DFT results

Within DFT-LDA, intermetallic MgAu2Al in I4/mmm, no. 139 (remark: doubtful: it includes the strain energy of another functional's geometry) is found to have a ΔH_mix relative to Mg3Al (I4/mmm) and Au3Al (I4/mmm) of -360.0 meV atom⁻¹.